Calculated properties

Task: estimate the HSE06 result for Mn3AsN (I4/mcm, tetragonal).
Answer: computed smallest direct gap 0.75 eV

Task: estimate the r²SCAN result for LaIrAl (Pbcm, orthorhombic).
Answer: worst-axis ρ_0λ 59.4 ×10⁻¹⁶ Ω m²

Task: estimate the r²SCAN+U+rVV10 result for Tl3Cd2MnCl9 (P-3m1, trigonal).
Answer: volume per atom 26.4 Å³/atom

Task: estimate the r²SCAN result for Sr2MgMoO6 (Fm-3m, cubic).
Answer: highest nuclear quadrupole resonance frequency of oxygen 0.031 MHz